a parallel bilayer of GaSe-type InS on ZrSe2 midway between AbC AbbA and AbC BccB stacking, sites lettered from the bottom, anions in capitals, strained to a common lattice | r2SCAN+rVV10 (remark: not checked against measurements) | energy relative to AbC AbbA stacking: 22.37 meV per unit cell | interlayer distance between facing atomic planes: 3.208 Å | electrostatic potential difference (vacuum above minus vacuum below): 3.0 mV
(101)-oriented alpha-cristobalite SiO$_2$ with a silanol number of 4.9 OH/nm2 (all single silanols), reaction O-AlCl2* + H2O2 → O-AlCl(OOH)* + HCl (co-reactant's ligand exchange; following O-H* + AlCl3 → O-AlCl2* + HCl; the grafted Al is bonded to one O and one OH of the surface), 1.63 nm² supercell | HSE06-D3(BJ)//r2SCAN+rVV10 | computed E$_{LUMO}$ − E$_{HOMO}$ of the thin slab before the step (surface states counted): 7.32 eV | top of the slab's occupied states referenced to vacuum before the step: -9.05 eV | lowest unoccupied orbital energy of the unreacted slab on the vacuum scale: -1.73 eV | computed transition-state bandgap of the thin slab with surface states included: 6.04 eV | computed thin-slab band gap including surface states after the reaction and removal of any gaseous product: 7.00 eV | highest occupied orbital energy E$_{HOMO}$ of the reacted slab (vacuum level at zero, any gaseous product desorbed): -8.41 eV